BaAg4O3 (P-6c2)
functional: r²SCAN
formation enthalpy: -0.80 eV per atom

Ca4VO5 (C2/m)
functional: r²SCAN
formation enthalpy: -3.00 eV per atom

Na2BaSiO4 (P213, No. 198)
functional: r²SCAN
formation enthalpy: -2.65 eV per atom

SiAs (Fd-3m, No. 227)
functional: r²SCAN
formation enthalpy: 0.12 eV per atom